calcium- and tantalum-doped TiO2 anatase (1 Ca and 2 Ta in place of titanium in 16 formula units) (lowest arrangement found, stress-free, space group P1) was studied in DD-PBE0 on r2SCAN+rVV10 geometries (remark: not checked against measurements), where its calculated band gap equals 3.58 eV.